formula  symmetry  theory  result
MoTaSnSe6  P3m1  rVV10  elastic constant C33 47.40 GPa; elastic constant C44 12.60 GPa; Poisson's ratio (Hill average) 0.261
Ta4WN5  P-6m2  DFT (PBEsol)  elastic constant C33 802.0 GPa; elastic constant C44 208.4 GPa; Poisson's ratio (Hill average) 0.241; longitudinal speed of sound in a polycrystal 6.635 km/s; transverse speed of sound in a polycrystal 3.876 km/s; elastic Debye temperature 584.1 K
Cs2AuBr  R-3m  DFT (PBEsol)  elastic constant C33 15.19 GPa; elastic constant C44 9.02 GPa; Poisson's ratio (Hill average) 0.301; longitudinal speed of sound in a polycrystal 1.919 km/s; transverse speed of sound in a polycrystal 1.024 km/s; elastic Debye temperature 94.97 K
W2MoB2  P4/mbm  DFT (PBEsol)  elastic constant C33 558.0 GPa; elastic constant C44 225.0 GPa; Poisson's ratio (Hill average) 0.261; longitudinal speed of sound in a polycrystal 6.486 km/s; transverse speed of sound in a polycrystal 3.689 km/s; elastic Debye temperature 544.3 K
Mg2Zn4SeS4Te  P3  DFT (PBEsol)  elastic constant C33 101.0 GPa; elastic constant C44 20.31 GPa; highest zone-centre vibration of the computed cell 344.8 cm⁻¹; energy of mixing from Mg2Zn4S5Te and Mg2Zn4Se5Te in the P3 structure -0.806 meV/atom; Poisson's ratio (Hill average) 0.332; longitudinal speed of sound in a polycrystal 4.837 km/s
LuBiV2O8  I-4  HSE06 hybrid DFT  elastic constant C33 202.5 GPa; elastic constant C44 53.50 GPa; Poisson's ratio (Hill average) 0.326; longitudinal speed of sound in a polycrystal 5.684 km/s; transverse speed of sound in a polycrystal 2.887 km/s; elastic Debye temperature 420.6 K
InLa2Zn3Al4  P-4m2  DFT (PBEsol)  elastic constant C33 125.9 GPa; elastic constant C44 62.96 GPa; Poisson's ratio (Hill average) 0.230; longitudinal speed of sound in a polycrystal 5.018 km/s; transverse speed of sound in a polycrystal 2.970 km/s; elastic Debye temperature 359.6 K
InAl3P4  I4/mmm  DFT (PBEsol)  elastic constant C33 184.4 GPa; elastic constant C44 28.88 GPa; Poisson's ratio (Hill average) 0.335; longitudinal speed of sound in a polycrystal 6.249 km/s; transverse speed of sound in a polycrystal 3.114 km/s; elastic Debye temperature 403.2 K
WPd3  P63/mmc  DFT (PBEsol)  elastic constant C33 446.4 GPa; elastic constant C44 78.14 GPa; Poisson's ratio (Hill average) 0.326; longitudinal speed of sound in a polycrystal 5.188 km/s; transverse speed of sound in a polycrystal 2.637 km/s; elastic Debye temperature 359.9 K
RbNaMg2As2  P4mm  PBE0  elastic constant C33 23.04 GPa; elastic constant C44 9.38 GPa; Poisson's ratio (Hill average) 0.228; longitudinal speed of sound in a polycrystal 3.683 km/s; transverse speed of sound in a polycrystal 2.186 km/s; elastic Debye temperature 239.8 K
SrCaNBr  P63mc  DFT (PBEsol)  elastic constant C33 103.3 GPa; elastic constant C44 29.06 GPa; Poisson's ratio (Hill average) 0.250; longitudinal speed of sound in a polycrystal 4.845 km/s; transverse speed of sound in a polycrystal 2.798 km/s; elastic Debye temperature 331.4 K
HfCo2B2  I4/mmm  DFT (PBEsol)  elastic constant C33 439.1 GPa; elastic constant C44 204.1 GPa; Drude plasma energy (mean over directions) 5.730 eV; Drude plasma energy (in the basal plane) 4.712 eV; Drude plasma energy (along c) 7.355 eV; resistivity times mean free path, ρλ (mean over directions) 9.301 10⁻¹⁶ Ω m²
MgCu3B  P63/mmc  DFT (PBEsol)  elastic constant C33 202.0 GPa; elastic constant C44 82.56 GPa; Poisson's ratio (Hill average) 0.290; longitudinal speed of sound in a polycrystal 5.811 km/s; transverse speed of sound in a polycrystal 3.159 km/s; elastic Debye temperature 461.9 K
KAlSi  P-6m2  DFT (PBEsol)  elastic constant C33 42.98 GPa; elastic constant C44 11.68 GPa; Poisson's ratio (Hill average) 0.224; longitudinal speed of sound in a polycrystal 5.918 km/s; transverse speed of sound in a polycrystal 3.530 km/s; elastic Debye temperature 383.5 K
Sc4Au3In  R-3m  DFT (PBEsol)  elastic constant C33 174.7 GPa; elastic constant C44 28.53 GPa; Poisson's ratio (Hill average) 0.352; longitudinal speed of sound in a polycrystal 4.000 km/s; transverse speed of sound in a polycrystal 1.913 km/s; elastic Debye temperature 237.8 K
Ta2CuAl5  P4/mmm  DFT (PBEsol)  elastic constant C33 255.9 GPa; elastic constant C44 97.96 GPa; Poisson's ratio (Hill average) 0.249; longitudinal speed of sound in a polycrystal 5.804 km/s; transverse speed of sound in a polycrystal 3.357 km/s; elastic Debye temperature 446.2 K
Zr4C2SbP  P-6m2  DFT (PBEsol)  elastic constant C33 295.8 GPa; elastic constant C44 124.7 GPa; Poisson's ratio (Hill average) 0.268; longitudinal speed of sound in a polycrystal 6.384 km/s; transverse speed of sound in a polycrystal 3.592 km/s; elastic Debye temperature 468.4 K
PdCu4  I4/m  DFT (PBEsol)  elastic constant C33 212.6 GPa; elastic constant C44 83.44 GPa; Poisson's ratio (Hill average) 0.361; longitudinal speed of sound in a polycrystal 4.985 km/s; transverse speed of sound in a polycrystal 2.323 km/s; elastic Debye temperature 339.9 K
Be5Hf  P6/mmm  r2SCAN meta-GGA  elastic constant C33 292.6 GPa; elastic constant C44 173.9 GPa; Poisson's ratio (Hill average) 0.144; longitudinal speed of sound in a polycrystal 7.040 km/s; transverse speed of sound in a polycrystal 4.539 km/s; elastic Debye temperature 685.9 K
Ru3Al2Si  P4/mmm  HSE06 hybrid DFT  elastic constant C33 435.8 GPa; elastic constant C44 116.8 GPa; Poisson's ratio (Hill average) 0.271; longitudinal speed of sound in a polycrystal 7.133 km/s; transverse speed of sound in a polycrystal 4.000 km/s; elastic Debye temperature 567.2 K
Ta4Nb2C3  P3m1  DFT (PBEsol)  elastic constant C33 496.1 GPa; elastic constant C44 119.2 GPa; Poisson's ratio (Hill average) 0.276; longitudinal speed of sound in a polycrystal 5.890 km/s; transverse speed of sound in a polycrystal 3.279 km/s; elastic Debye temperature 454.5 K
KLiZnTe2  I-4m2  SOGGA  elastic constant C33 40.63 GPa; elastic constant C44 7.65 GPa; Poisson's ratio (Hill average) 0.290; longitudinal speed of sound in a polycrystal 3.007 km/s; transverse speed of sound in a polycrystal 1.635 km/s; elastic Debye temperature 180.5 K
Zr2In2N  R-3m  DFT (PBEsol)  elastic constant C33 231.5 GPa; elastic constant C44 37.95 GPa; Poisson's ratio (Hill average) 0.294; longitudinal speed of sound in a polycrystal 4.970 km/s; transverse speed of sound in a polycrystal 2.683 km/s; elastic Debye temperature 335.3 K
Pd5In  P-62m  DFT (PBEsol)  elastic constant C33 283.8 GPa; elastic constant C44 43.79 GPa; Drude plasma energy (mean over directions) 4.656 eV; Drude plasma energy (in the basal plane) 4.931 eV; Drude plasma energy (along c) 4.050 eV; resistivity times mean free path, ρλ (mean over directions) 10.03 10⁻¹⁶ Ω m²
Cu3WAs2  P-4m2  DFT (PBEsol)  elastic constant C33 286.9 GPa; elastic constant C44 22.92 GPa; Poisson's ratio (Hill average) 0.379; longitudinal speed of sound in a polycrystal 4.474 km/s; transverse speed of sound in a polycrystal 1.973 km/s; elastic Debye temperature 272.5 K
HfZrNbN3  P63mc  DFT (PBEsol)  elastic constant C33 566.8 GPa; elastic constant C44 138.8 GPa; Poisson's ratio (Hill average) 0.258; longitudinal speed of sound in a polycrystal 7.180 km/s; transverse speed of sound in a polycrystal 4.103 km/s; elastic Debye temperature 606.9 K
digallium pentatelluride  I4/m  r2SCAN meta-GGA  elastic constant C33 65.54 GPa; elastic constant C44 16.01 GPa; Poisson's ratio (Hill average) 0.139; longitudinal speed of sound in a polycrystal 2.752 km/s; transverse speed of sound in a polycrystal 1.782 km/s; elastic Debye temperature 181.9 K
VMo2AlC2  P63/mmc  DFT (PBEsol)  elastic constant C33 410.1 GPa; elastic constant C44 139.7 GPa; Poisson's ratio (Hill average) 0.255; longitudinal speed of sound in a polycrystal 7.815 km/s; transverse speed of sound in a polycrystal 4.481 km/s; elastic Debye temperature 655.1 K
In2AlP2As  P-3m1  r2SCAN meta-GGA  elastic constant C33 133.2 GPa; elastic constant C44 42.74 GPa; Poisson's ratio (Hill average) 0.317; longitudinal speed of sound in a polycrystal 4.963 km/s; transverse speed of sound in a polycrystal 2.571 km/s; elastic Debye temperature 316.4 K
Sn2In2STe4  P-3m1  DFT-LDA  elastic constant C33 43.11 GPa; elastic constant C44 7.19 GPa; Poisson's ratio (Hill average) 0.358
Ag2CdSiSe4  I-42m  DFT-LDA  elastic constant C33 80.51 GPa; elastic constant C44 13.88 GPa; Poisson's ratio (Hill average) 0.411; longitudinal speed of sound in a polycrystal 3.819 km/s; transverse speed of sound in a polycrystal 1.484 km/s; elastic Debye temperature 172.0 K
Sn2Si7C  R3m  DFT (PBEsol)  elastic constant C33 186.4 GPa; elastic constant C44 41.28 GPa; Poisson's ratio (Hill average) 0.270; Vickers hardness (empirical estimate) 7.075 GPa; longitudinal speed of sound in a polycrystal 6.397 km/s; transverse speed of sound in a polycrystal 3.593 km/s